Calculated properties

ωB97M(2) with measured sublimation enthalpies and rev-vdW-DF2's formation energy of the solid predicts that the reaction Ni(iPr-amd)2(g) + 2 SiH3N(CH3)2(g) → NiSi2(s) + 2 CH3CH(CH3)NC(CH3)NC(CH3)CH3(g) + 2 CH3NCH2(g) + 5 H2(g) (iPr-amd: N,N'-diisopropylacetamidinate) (remark: the same calculation in ωB97M-V missed its lab check) has a ΔH_298K for the reaction of 2.31 eV.